crystal & symmetry & system & functional & remark & result & experimental value \\
\hline
CrAsS4 & - & sheet, +0.75% biaxial strain in its plane & PBEsol & not the ground state & largest local magnetic moment (spin contribution) 2.488 μ_B; energy difference ΔE with respect to the unstrained lattice 0.633 meV/atom; average in-plane stress (tensile positive) 0.559 N/m & - \\
NbMoO$_5$ & Amm2 & (010) in-plane biaxial strain of +1% & PBEsol & doubtful & largest local magnetic moment (spin contribution) 0.434 μ_B & - \\
manganese sulfide & R-3m & under uniaxial strain of +0.8% in the [0001] direction & PBE & - & largest local magnetic moment (spin contribution) 4.043 μ_B; energy difference ΔE with respect to the unstrained lattice 0.240 meV/atom; uniaxial tensile stress (negative in compression) 0.771 GPa & unstrained MnS (α, Fm-3m): ordered moment 5 μB (for Mn, 4.2 K) \\
rutile nickel fluoride & - & under uniaxial strain of +1.6% in the [110] direction & PBEsol+U & - & largest local magnetic moment (spin contribution) 1.823 μ_B & unstrained NiF2 (rutile, P42/mnm): ordered moment 2 μB (for Ni) \\